{"compound": "BaBeH2F2", "space_group": "Pnma", "method": "DFT-r2SCAN", "net magnetization [μ_B/atom]": 0.0}
{"compound": "GdCu₁₈In₉Ga₈O₃₆", "space_group": "P3m1, no. 156", "method": "DFT-r2SCAN", "ρ [g/cc]": 6.39, "formation energy with respect to competing phases [meV per atom]": 70, "atomization energy per atom [eV atom⁻¹]": 4.49}
{"compound": "Nd10SiO4(AsO4)9", "space_group": "I-4", "method": "DFT-r2SCAN", "remark": "4f moments left out; the magnetic order is undecided", "maximum on-site magnetic moment [μ_B]": 0.18, "abs((N_↑ − N_↓)/(N_↑ + N_↓)) at EF [%]": 100}
{"compound": "Hf₇WO₁₆", "space_group": "P1, no. 1", "method": "DFT-r2SCAN", "ρ [g/cc]": 10.59, "formation energy with respect to competing phases [meV per atom]": 70, "atomization energy per atom [eV atom⁻¹]": 7.60}
{"compound": "Ga₂₄NbB₇N₃₂", "space_group": "P1, no. 1", "method": "DFT-HSE06", "calculated fundamental gap including spin–orbit effects [eV]": 1.52, "ρ [g/cc]": 5.66, "formation energy with respect to competing phases [meV per atom]": 242}
{"compound": "Mg₄InAsTe₄", "space_group": "Cmc2₁, no. 36", "system": "carriers: holes", "method": "DFT-HSE06", "minimum effective mass of holes over all directions at the HSE06 level [mₑ]": 0.85, "largest principal hole effective mass (HSE06) [mₑ]": 1.18, "assured DOS mass md* for holes from HSE06 [mₑ]": 1.40, "p-type Fermi surface complexity factor calculated with the HSE06 hybrid functional": 1.6, "assured Nv*K* for holes (HSE06)": 1.6, "HSE06 minimum direct VB1–VB2 splitting near the VBM [eV]": 0.00}
{"compound": "TiV₂Mn₂", "space_group": "I4/mmm, no. 139", "method": "DFT-r2SCAN", "calculated band-gap energy [eV]": 0.0}
{"compound": "Ho₃As₅O₁₂", "space_group": "R3, no. 146", "method": "DFT-HSE06", "remark": "4f moments left out", "net magnetization [μ_B/atom]": 0.0}